With r2SCAN+rVV10 with HSE06 band edges, we obtain for the point defect V_{Sr} in Sr4BiI5 in #12 (Wyckoff 4i, x = 0.17, y = 0, z = 0.11, growth conditions giving the defect its lowest formation energy) (remark: further charges may be stable) a defect formation energy at mid-gap of 1.44 eV.

With PBE0, we obtain for the Hf_{La}–N_{O} pair in hexagonal lanthanum oxide (remark: the host may rearrange around Hf_La–N_O(+6); Hf_La–N_O(+6) may not be converged; Hf_La–N_O(+5) may not be converged) a transition level ε(+5/+6) measured from the VBM of 1.52 eV.

Calculations on a dilute P impurity in BaRu2Ge2 in #70 with r²SCAN (remark: it replaces Ge) yield an enthalpy of solution at saturation of -0.10 eV and a solute-induced volume change of -6.2 Å³ per solute atom.

Calculations on Al and Sr on each other's sites in Sr3AlSb3 in Cmce (charge: 0) with r2SCAN+rVV10 yield an energy cost of swapping two nearby atoms of 3.14 eV.

With r2SCAN+rVV10, we obtain for electron self-trapping in ordered Cd0.5Zn0.5Te in #160 (remark: no self-trapped carrier was found) a polaron binding energy of 0.00 eV.

With HSE06, we obtain for the (010) surface of Mg3WN4 in #31 (terminated by Mg2N2 over MgWN, from the bulk band edges) an electron affinity (EA) of 0.8 eV.

With HSE06, we obtain for the point defect V_{Ca} in baghdadite (Ca3ZrSi2O9) (4e site (0.36, 0.08, 0.39)) a transition level ε(+2/+3) measured from the VBM of 0.20 eV, a transition level ε(+2/+3) measured down from the CBM of 6.13 eV, a transition level ε(+1/+2) measured from the VBM of 1.00 eV and a transition level ε(+1/+2) measured down from the CBM of 5.34 eV.

With r²SCAN, we obtain for the neutral point defect V_{Al} in Ba3Al2Ge2 in #71 (aluminum chemical potential at its upper limit) a ΔE_f of 1.5 eV.